First-principles data

cadmium monosulfide(112̄0) surface in P6₃/mmc, 7.6 Å thick film / PBE / surface energy: 0.2 J/m²